a-InGaZnO4 (cooling rate 3 K/ps), O atom (bonded to 3 Ga; 3.21 Å from the defect) at an O vacancy holding one H (charge +1; as H on metal; the missing O was bonded to 2 In and 1 Zn; nearest metals Zn at 2.1 Å, In at 2.1 Å, In at 2.1 Å, Ga at 3.0 Å and Zn at 3.5 Å) / r2SCAN (remark: not checked against measurements; a learned potential made the glass; without the cell's charged background, about 0.2 eV higher per unit of positive charge; with the core hole its sign may differ) / initial-state O 1s binding energy relative to the average for oxygen in the defect-free film: 1.25 eV / O 1s binding energy shift in the initial-state approximation, relative to the same atom without the defect: 0.26 eV